DFT results

| crystal | symmetry | method | result |
|---|---|---|---|
| Ag2Mo2O7 | P-1 | DFT (r2SCAN) | electron mass (at 39° from a) 1.5 m_e; electron mass (at 41° from c) 2.7 m_e; electron mass (at 7° from the normal to the ac plane) 8.0 m_e |
| Cs₂LiAgF₄ | No. 82 | hybrid DFT (HSE06) | calculated least direct gap 4.71 eV; calculated band gap with spin-orbit coupling 4.63 eV |
| Sb₄O₅Br₂ | No. 14 | DFT (r2SCAN) | shear modulus 17.0 GPa; Young's modulus 43.3 GPa; Poisson ratio 0.28; density 5.18 g/cm³; hydrostatic bulk modulus 29.8 GPa; universal anisotropy index 2.0 |
| V3WIr4 | Pmmm | DFT (r2SCAN) | mean Bader charge (V) 1.19 e; mean Bader charge (W) 0.85 e; mean Bader charge (Ir) -1.10 e |